First-principles data

* orthorhombic Al2 As1 In2 P3 (No. 35), iron-on-aluminum substitution (Fe_Al), on 1 of 8 sublattice sites: hybrid DFT (HSE06) calculated largest gap near EF 1.293 eV, calculated ε(lowest unoccupied) − ε(highest occupied) 1.293 eV, total spin magnetic moment of the cell 5 μ_B, maximum atom-resolved spin moment 3.825 μ_B